Simulation summary

V6Pt7 (space group R-3m) by PET-OMat-S (machine-learned potential) -> min. optical phonon freq. at Γ (imag. as negative) -39.61 cm^-1
CsCaClBr2 (space group Cmcm) by r²SCAN -> min. optical phonon freq. at Γ (imag. as negative) 40.52 cm^-1
Ba₂PbTiO₆ (barium lead titanium oxide) (space group Fm3̄m), +3% (001) biaxial strain, out-of-plane dimension fixed by GGA-PBEsol -> min. optical phonon freq. at Γ (imag. as negative) -52.95 cm^-1
ZnNiPd₆ intermetallic (space group P4/mmm) by MACE-MPA-0 (machine-learned potential) -> min. optical phonon freq. at Γ (imag. as negative) 89.30 cm^-1
RhNiAl (space group P3m1) by GGA-PBEsol -> min. optical phonon freq. at Γ (imag. as negative) 75.05 cm^-1
ordered Ba₀.₅Ca₀.₅O (space group P4/nmm) by PET-OMat-S (machine-learned potential) -> min. optical phonon freq. at Γ (imag. as negative) -52.59 cm^-1
Ti₃Co₄Ag intermetallic (space group R3̄m) by PET-OMat-S (machine-learned potential) -> min. optical phonon freq. at Γ (imag. as negative) 112.6 cm^-1
Mg2RhAl3 (space group R-3m) by HSE03 -> min. optical phonon freq. at Γ (imag. as negative) 98.73 cm^-1
LaPd₂Al₂ intermetallic (space group P4/nmm) by PET-OMAD-S (machine-learned potential) -> min. optical phonon freq. at Γ (imag. as negative) 58.53 cm^-1
MgWSe₄ (magnesium tungsten selenide) (space group P2/c) by PET-OMAD-S (machine-learned potential) -> min. optical phonon freq. at Γ (imag. as negative) 34.02 cm^-1
HfAu₄Ag intermetallic (space group C2/m) by GGA-PBEsol -> min. optical phonon freq. at Γ (imag. as negative) 64.29 cm^-1
H8Fe3P2O12 (space group P21/c) by GGA-PBEsol -> min. optical phonon freq. at Γ (imag. as negative) -82.94 cm^-1
C2N2O6Se2 (space group C2/c) by r2SCAN+D3(BJ)-ATM -> min. optical phonon freq. at Γ (imag. as negative) 35.50 cm^-1, direction-averaged optical dielectric constant 2.925, long-wavelength index of refraction (isotropic average) 1.710
HfGeO4 (space group Cmmm) by r²SCAN -> min. optical phonon freq. at Γ (imag. as negative) 140.9 cm^-1
V₂RhPt intermetallic (space group P4/mmm) by HISS -> min. optical phonon freq. at Γ (imag. as negative) 85.19 cm^-1
C₁₃H₁₂N₂O₂ (space group P1̄), 2 GPa by HSE06+D3(BJ) -> min. optical phonon freq. at Γ (imag. as negative) 59.91 cm^-1